A neutral Cu vacancy defect in tetragonal BaMgCu (P4/nmm, no. 129) (24-atom cell) was studied in HLE17, where its average DOS within approximately ±0.4 eV of the Fermi level equals 0.817 states/eV per atom.
trigonal LaInAl (P31m, no. 157) was studied in r²SCAN, where its average DOS within approximately ±0.4 eV of the Fermi level equals 0.556 states/eV per atom.